Simulation summary

r2SCAN meta-GGA run on a-InGaZnO4 obtained at a quenching rate of 270 K ps⁻¹, Zn atom (bonded to 4 O at 1.92 to 2.09 Å), non-defective cell, melt-quench realization 1 (remark: such values missed their lab check; a learned potential made the glass) finished: quadrupole coupling C_Q of ⁶⁷Zn = -20.4 MHz, field-gradient asymmetry η = 0.77